Crystal & Symmetry & System & Theory & Remark & Result \\
\hline
monoclinic HfO2 & P21/c & N on O's site next to Zr on Hf's site, charge -1, on the O site with 4 Hf at 2.14 to 2.25 Å & DFT (r2SCAN) & such values missed their lab check & initial-state contribution to the O 1s XPS binding-energy shift from the pristine crystal, averaged over 2 atoms 3.9 Å from the defect centre -0.23 eV; ΔEB(O 1s) w.r.t. perfect bulk (initial-state approx., 1 atom, 4.1 Å from defect center) -0.31 eV; ΔEB(O 1s) w.r.t. perfect bulk (initial-state approx., 1 atom, 4.7 Å from defect center) -0.33 eV \\
monoclinic gallium sesquioxide & - & Zn_Ga–V_O, charge -1, on the O site with 3 Ga at 1.84 to 1.94 Å and the Ga site with 6 O at 1.94 to 2.07 Å & DFT (r2SCAN) & such values missed their lab check & initial-state contribution to the O 1s XPS binding-energy shift from the pristine crystal, averaged over 2 atoms 2.3 Å from the defect centre -0.60 eV; initial-state contribution to the O 1s XPS binding-energy shift from the pristine crystal, averaged over 2 atoms 2.4 Å from the defect centre -0.53 eV; ΔEB(O 1s) w.r.t. perfect bulk (initial-state approx., 1 atom, 2.9 Å from defect center) -0.17 eV; ΔEB(O 1s) w.r.t. perfect bulk (initial-state approx., 1 atom, 3.0 Å from defect center) -0.26 eV; O 1s binding energy shift from the defect-free crystal in the initial-state approximation, for one atom 3.1 Å from the defect centre (lower value of 2 site types at this distance) -0.61 eV; initial-state ΔEB(O 1s) w.r.t. perfect crystal (avg. of 2 atoms at r = 3.1 Å from defect center, higher-valued of 2 site types at this r) -0.41 eV \\
α-aluminum(III) oxide & - & La_Al–H_i, charge +1 & DFT (r2SCAN) & such values missed their lab check & initial-state ΔEB(O 1s) w.r.t. perfect crystal (avg. of 2 atoms at r = 2.8 Å from defect center, higher-valued of 2 site types at this r) 0.59 eV; ΔEB(O 1s) w.r.t. perfect bulk (initial-state approx., 1 atom, 3.3 Å from defect center) 0.43 eV; O 1s binding energy shift from the defect-free crystal in the initial-state approximation, for one atom 3.5 Å from the defect centre (lower value of 2 site types at this distance) -0.03 eV; initial-state O 1s core-level shift (CLS, binding-energy scale) from pristine bulk for one atom in the shell 3.5 Å from the defect center, higher in value of the shell's 2 site classes 0.44 eV; ΔEB(O 1s) w.r.t. perfect bulk (initial-state approx., 1 atom, 3.8 Å from defect center) 0.66 eV; ΔEB(O 1s) w.r.t. perfect bulk (initial-state approx., 1 atom, 4.2 Å from defect center) 0.59 eV \\
monoclinic ZrO2 & P21/c & Hf on Zr's site next to Sc on Zr's site, charge -1 & DFT (r2SCAN) & such values missed their lab check & ΔEB(O 1s) w.r.t. perfect bulk (initial-state approx., 1 atom, 3.0 Å from defect center) -0.16 eV; ΔEB(O 1s) w.r.t. perfect bulk (initial-state approx., 1 atom, 3.1 Å from defect center) -0.38 eV; O 1s binding energy shift from the defect-free crystal in the initial-state approximation, for one atom 3.3 Å from the defect centre (lower value of 2 site types at this distance) -0.39 eV; initial-state O 1s core-level shift (CLS, binding-energy scale) from pristine bulk for one atom in the shell 3.3 Å from the defect center, higher in value of the shell's 2 site classes -0.19 eV; O 1s binding energy shift from the defect-free crystal in the initial-state approximation, for one atom 3.6 Å from the defect centre (lower value of 2 site types at this distance) -0.45 eV; initial-state O 1s core-level shift (CLS, binding-energy scale) from pristine bulk for one atom in the shell 3.6 Å from the defect center, higher in value of the shell's 2 site classes -0.20 eV \\